Calculated properties

[HSE06] rhombohedral Sc2GaAlO6 in R3: theoretical electronic band gap = 5.7 eV
[LDA] orthorhombic BeGeCTe in I212121, neutral missing Be atom, +3% biaxial strain in the (010) plane of the ordered structure, 32-atom supercell, referenced to the pure elements (remark: doubtful: it includes the strain energy of another functional's geometry): ΔE_f = 1.8 eV
[r2SCAN] monoclinic ordered Cd0.25Zn0.75O in Pm: cell volume per atom = 13 A^3/atom
[PBEsol] trigonal InYAl2N4(11-20) in P3m1, film 5.1 angstroms in thickness: CBM depth below vacuum = 3.3 eV
[MACE-MPA-0+D3(BJ) (machine-learned potential)] rhombohedral PbSnI6 in R3, ultrathin sheet, 2L: energy of cleavage = 0.2 J/m²
[BLYP] β-TaNO: theoretical electronic band gap = 1.9 eV; vs experiment: band gap = 2.5 eV
[LDA] tetragonal Zr2Ir(101) in I4/mcm, film 4.3 angstroms in thickness (remark: doubtful: it includes the strain energy of another functional's geometry): surface energy per unit area = 2.0 J/m²
[GFN1-xTB (tight binding)] monoclinic AlGa4P4Sb in Cm: cell volume per atom = 23 A^3/atom
[PBEsol] hexagonal MgScPtSi(10-10) in P63mc, film 7.5 angstroms in thickness: work function φ = 3.3 eV
[PET-OMat-S (machine-learned potential)] rhombohedral ordered Sc0.5Al0.5N(11-20) in R3m, film 6.5 angstroms in thickness: surface energy per unit area = 1.4 J/m²
[LDA] 1T-TiS2, neutral missing S atom, 27-atom supercell at +3% equibiaxial strain parallel to (0001), S-rich growth conditions: ΔE_f = 2.1 eV
[SevenNet-l3i5 (machine-learned potential)] trigonal PtTe2(11-20) in P-3m1, film 10.1 angstroms in thickness: surface energy per unit area = 0.6 J/m²
[r2SCAN] monoclinic CoIrNi2Si4 in P21/m: density of electronic states g(E) within roughly 0.4 eV on either side of the Fermi level = 0.309 states/eV per atom
[PBE] trigonal Ta3Nb2VN6 in P31m: mass density = 10.60 g/cm^3, average nearest-neighbor distance = 2.050 Å, lattice parameter along the a axis = 5.187 Å, lattice parameter c = 5.807 Å, average bond length from Nb to its 3 closest atoms = 2.179 Å, average bond length from V to its 3 closest atoms = 1.955 Å
[HSE06@PBE] orthorhombic Ga2AlAs3(100) in Imm2, film 8.0 angstroms in thickness: IP = 5.5 eV
[r2SCAN] rhombohedral AuInO2(10-10) in R-3m, film 3.8 angstroms in thickness: surface energy per unit area = 1.4 J/m²